- H-terminated Ge(111) (one H per surface Ge atom), etch step (*Ge)GeH2Cl → *GeH + GeHCl(g) (GeHCl leaving), 1.25 nm² surface cell: HSE06-D3(BJ)//r2SCAN+rVV10 with a CCSD(T) cluster correction (remark: r2SCAN+rVV10 missed its lab check on barriers; the products lie above the transition state; the saddle covers only part of the step) reaction barrier height 1.73 eV, overall activation energy (maximum energy rise from any state to any later state, desorption included) 1.82 eV
- baddeleyite-type hafnia, complex of a tantalum-for-hafnium substitution and an yttrium-for-hafnium substitution, charge -1, spin 1/2, about C1 symmetry, nucleus: Ta with 7 O at 2.00 to 2.24 Å, part of the defect and with the most spin: r2SCAN on HSE06 geometries net spin within the atom's Voronoi cell 0.639 electrons
- aluminum nitride, osmium-for-aluminum substitution, charge 0, spin 1/2, about Cs symmetry, nucleus: Al with 4 N at 1.88 to 1.90 Å, 3.15 Å from the atom with the most spin, mean of 2 alike: HSE06 (remark: the isotropic part lacks core polarization) isotropic hyperfine parameter a for ²⁷Al 18.4 MHz, ²⁷Al anisotropic hyperfine constant b (A∥ = a + 2b) 1.07 MHz
- HfCp(NMe2)3 adsorbed on hydroxylated β-Ga2O3(010), with 5.8 terminal OH and 5.8 bridging OH per nm², molecularly adsorbed at 0.73 per nm²: HSE06-D3//r2SCAN+rVV10 (remark: not checked against measurements; at best metastable, as a reacted form is lower in r2SCAN+rVV10) E_ads (negative for stable adsorption) -1.27 eV
- Si replacing C near the interface between nitrided SiO2 and the 4H-SiC(11-20) substrate, 4-fold Si-coordinated site in 4H-SiC, 5.3 Å away from interface 2: HSE06 (remark: one site in one model; this method missed its lab check) isotropic 29Si hyperfine parameter at the most spin-polarized atom in charge state +1 -2.4 MHz
- cubic yttria in Ia-3, #206, bismuth-for-yttrium substitution, Y site with 6 O ligands, mean bond length 2.28 Å, net spin moment 1 μB when the charge is -1 and 0 μB when it is -2, metastable geometry at charge -1: DD-r2SCAN (remark: one charge is never the lowest (negative U); the host also self-traps holes; such values missed their lab check) vertical emission energy for radiative hole capture at charge state -2 4.01 eV, vertical photoionisation energy for hole release from charge state -1 6.39 eV
- sapphire (aluminum oxide), molybdenum interstitial, μ_tot(q = -1) = 1 μB, μ_tot(q = -2) = 0 μB: HISS (remark: one charge is never the lowest (negative U)) ΔQ (-1/-2) 1.21 amu^½ Å, largest single-atom relaxation between charge states -1 and -2 0.08 Å
- amorphous ternary oxide containing indium and zinc in a mole ratio of 1 to 5, O atom (neighbours Zn at 1.95 Å (which has 4 O), Zn at 2.02 Å (4 O), Zn at 2.03 Å (4 O), Zn at 2.34 Å (3 O); 2.5 Å from the defect) at an O vacancy holding one H (charge -1; as H on metal; the missing O was bonded to 1 In and 3 Zn; nearest metals Zn at 1.7 Å, Zn at 1.9 Å, In at 2.1 Å, Zn at 2.6 Å and Zn at 2.9 Å): LAK on r2SCAN geometries (remark: such values missed their lab check; a learned potential made the glass; it may ionize in a larger cell; metals trap two of the electrons, and in HSE06 such forms are almost never as stable as charge +1) electric quadrupole coupling constant C_Q of the O-17 nucleus 4.62 MHz, electric field gradient asymmetry parameter 0.40
- zinc-blende InP in F-43m, P on In's site, charge +1, spin 1/2, about C3v symmetry, nucleus: P with 4 P at 2.28 to 2.61 Å, part of the defect, 2.61 Å from the atom with the most spin: PBEsol on HSE06 geometries (remark: its structure isn't quite that of the measured centre; the isotropic part lacks core polarization; in a test radical the isotropic part was over 25% off the all-electron value) ³¹P Fermi contact hyperfine constant 2164 MHz, axial hyperfine parameter b of phosphorus-31 (with A∥ = a + 2b) 18.6 MHz
- S-adsorbed Ir(100) (θ = 6.8 S/nm², initially adsorbate-free surface), removal of one surface atom as Ir(g), 1.18 nm² surface cell: rev-vdW-DF2//r2SCAN+rVV10 (remark: not checked against measurements; an upper bound) lowest removal energy found among the sites, with any ligands supplied by the surface 8.39 eV
- Si-H/NH-terminated β-Si3N4(0001) at 6.0 and 6.0 nm⁻² respectively, etch step (*N)2(*NH)SiH + HF(g) + HF(g) → (*N)(*NH)SiHF + *NH + HF(g) (HF breaking the Si-N back bond (to *N), with a second HF as the proton's relay), 1.50 nm² surface cell: r2SCAN+rVV10 ZPE(TS) − ZPE(adsorbed reactant) 0.04 eV, zero-point energy correction to the TS energy with respect to the isolated reactants 0.20 eV, zero-point vibrational energy (ZPVE) correction to the coadsorption energy of the two unreacted molecules 0.16 eV, zero-point correction ΔE_ZPE to the energy of reaction from isolated reactants to isolated products 0.12 eV
- amorphous Ga-Zn oxide (Ga:Zn = 5:1), Ga atom (bonded to 4 O; 3.61 Å from the defect) at an O vacancy (charge +2; the missing O was bonded to 2 Ga and 1 Zn; nearest metals Ga at 1.6 Å, Ga at 2.4 Å, Zn at 2.8 Å, Ga at 3.4 Å and Ga at 3.6 Å): r2SCAN (remark: not checked against measurements; a learned potential made the glass; without the cell's charged background, about 0.2 eV higher per unit of positive charge; with the core hole its sign may differ) initial-state Ga 1s core-level binding energy shift relative to the Ga average in the defect-free film -0.24 eV, initial-state contribution to the Ga 1s binding energy shift, referenced to the same atom with no defect present 0.05 eV